* Co3NiAl3 (11-20) [R3m], thickness t = 4.0 Å: DFT (PBEsol) surface energy γ 1.99 J/m2
* Rh2ZnIn2 (100) [P4/mbm], thickness t = 6.5 Å: vdW-DF2 (remark: doubtful: it includes the strain energy of another functional's geometry) surface energy γ 1.15 J/m2
* Fe2Pd8Sb (110) [C2/m], thickness t = 7.6 Å: hybrid DFT (HSE06) (remark: doubtful: it includes the strain energy of another functional's geometry) surface energy γ 1.44 J/m2
* AlBP2 (100) [Pmn21], thickness t = 5.2 Å: r2SCAN+D3(BJ) surface energy γ 1.08 J/m2
* Fe4Co3Pd (110) [I41/amd], thickness t = 10.2 Å: PET-OMat-S (machine-learned potential) surface energy γ 1.96 J/m2
* CaMgIn (100) [P4/nmm], thickness t = 13.4 Å: DFT (r2SCAN) surface energy γ 0.79 J/m2
* AlBiS2 (110) [P2/c], thickness t = 9.6 Å: DFT (PBEsol) surface energy γ 0.64 J/m2
* ZnBi2O4 [C2/m], (010) surface, 8.5 Å film: BEEF-vdW (remark: doubtful: it includes the strain energy of another functional's geometry) surface energy γ 0.59 J/m2
* Fr2WOCl5 (100) [I4mm], thickness t = 7.1 Å: r2SCAN+rVV10 surface energy γ 0.19 J/m2
* InGa3N2As2 (010) [Cm], thickness t = 9.0 Å: r2SCAN+D3(BJ) surface energy γ -0.01 J/m2
* KICl2 [C2/c], (001) surface, 8.7 Å film: DFT (PBEsol) surface energy γ 0.06 J/m2
* UBiTe (100) [P4/nmm], thickness t = 4.3 Å: DFT (PBEsol) surface energy γ 0.70 J/m2
* Cd3Zn2Te5 (100) [I-4m2], thickness t = 6.7 Å: hybrid DFT (HSE06) surface energy γ 0.27 J/m2
* InCu3O2 (010) [Cmce], thickness t = 11.0 Å: DFT (r2SCAN) surface energy γ 0.19 J/m2
* MgSc2Ni (110) [P4/mmm], thickness t = 9.0 Å: hybrid DFT (HSE06) (remark: doubtful: it includes the strain energy of another functional's geometry) surface energy γ 1.19 J/m2
* SrFeO2Cl (100) [C2/m], thickness t = 9.5 Å: DFT (PBEsol) (remark: not the ground state) surface energy γ 0.51 J/m2
* Fe2Co2Al7 (100) [C2/m], thickness t = 8.9 Å: HSE03 (remark: doubtful: it includes the strain energy of another functional's geometry) surface energy γ 1.88 J/m2
* Nb3Si2 (100) [P4/mbm], thickness t = 6.7 Å: hybrid DFT (HSE06) (remark: doubtful: it includes the strain energy of another functional's geometry) surface energy γ 2.81 J/m2
* YRhAu2 (100) [I-4m2], thickness t = 8.3 Å: hybrid DFT (HSE06) (remark: doubtful: it includes the strain energy of another functional's geometry) surface energy γ 1.31 J/m2
* Cu4Al [I4/m], (101) surface, 9.2 Å film: DFT (r2SCAN) surface energy γ 1.85 J/m2
* ZrTa5Mo6 (001) [Immm], thickness t = 13.6 Å: PET-OMat-S (machine-learned potential) surface energy γ 2.61 J/m2
* Mo2Ni [I4/mcm], (101) surface, 5.5 Å film: DFT (PBEsol) surface energy γ 3.06 J/m2
* Rb2Pt3S4 (110) [Fmmm], thickness t = 8.3 Å: DFT (PBEsol) surface energy γ 0.94 J/m2
* CdSbO2Cl (010) [P21/m], thickness t = 8.0 Å: MACE-MPA-0 (machine-learned potential) surface energy γ 0.35 J/m2
* Sc3SiSe (001) [P21/m], thickness t = 15.1 Å: DFT (PBEsol) surface energy γ 0.95 J/m2
* Sc3In2Se6 (010) [C2/m], thickness t = 5.8 Å: hybrid DFT (HSE06) (remark: doubtful: it includes the strain energy of another functional's geometry) surface energy γ 0.81 J/m2
* SrSbS2I [P21/m], (010) surface, 7.9 Å film: DFT (r2SCAN) (remark: doubtful: it includes the strain energy of another functional's geometry) surface energy γ 0.28 J/m2
* La3Rh2In3 [P-62m], (10-10) surface, 13.2 Å film: DFT (r2SCAN) surface energy γ 0.98 J/m2
* Na2CN2 (100) [C2/m], thickness t = 7.1 Å: hybrid DFT (HSE06) surface energy γ 0.59 J/m2
* LaAgZn2 (100) [Pnma], thickness t = 10.5 Å: DFT (PBEsol) surface energy γ 1.19 J/m2
* NbCrTe5 (001) [P21/m], thickness t = 20.1 Å: hybrid DFT (HSE06) (remark: doubtful: it includes the strain energy of another functional's geometry) surface energy γ 0.34 J/m2
* Co2SnGe [P21/c], (001) surface, 10.7 Å film: DFT (PBEsol) surface energy γ 2.17 J/m2